Calculated properties

With r2SCAN+rVV10, we obtain for a surface W atom (bonded to 10 W, and to O, C and W of the adsorbate; 0.2 Å above the adsorbate-free surface's top heavy atom) beside the adsorbed product of the step W(CO)6 → W(CO)5* + CO* on adsorbate-free W(110) (0.88 nm⁻² coverage) (remark: the product may have lower forms) a min. W-W bond distance of 2.67 angstrom, a d_max(W–W) of 3.23 angstrom, a W(surface)-O(adsorbate) bond distance of 2.33 angstrom, a W(surface)-C(adsorbate) bond distance of 2.39 angstrom and a d(W_surf–W_ads) of 3.36 angstrom. With HSE06 on r2SCAN geometries, we obtain for an O atom (bonded to 1 Ga and 2 Zn; to 1 In, 1 Ga and 2 Zn without the defect; 3.02 Å from the defect) at an O vacancy (charge 0; the missing O was bonded to 1 In and 2 Zn; nearest metals In at 2.0 Å, Zn at 2.2 Å, Zn at 2.6 Å, Ga at 3.1 Å and Ga at 3.3 Å) in reduced-density amorphous InGaZnO₄ (ρ = 4.75 g cm⁻³) (remark: such values missed their lab check; a learned potential made the glass; includes a lasting rearrangement of the glass) a ¹⁷O QCC (C_Q) of 4.08 MHz. Calculations on a Cl atom (bonded to Si; accepting an H bond from O) of intact adsorbed SiCl4 on hydroxylated m-HfO₂(1̄11) slab with 2.3 singly coordinated and 2.3 bridge-bonded OH groups per nm² of surface (0.76 nm⁻² coverage) with r2SCAN+rVV10 (remark: at best metastable, as a reacted form is lower) yield a bond distance R(Cl–Si) of 2.20 angstrom, a length of the hydrogen bond accepted from oxygen, measured between H and the acceptor of 2.22 angstrom and a perpendicular height above the outermost heavy atom of the adsorbate-free substrate of 2.0 angstrom. Calculations on gaseous TaCl5(OH2)⁻ (doublet, anion of: aquapentachlorotantalum) with ωB97X-D3(BJ) yield a shortest distance from the central tantalum atom to a ligand chlorine atom of 2.331 angstrom, a longest Ta–Cl distance from the central atom to a ligand of 2.451 angstrom, a r(Ta-O) of 2.318 angstrom, a Cl-Ta-Cl bond angle (min.) of 87 deg, a widest Cl–Ta–Cl angle of 169 deg and a smallest Cl–Ta–O bond angle of 77 deg.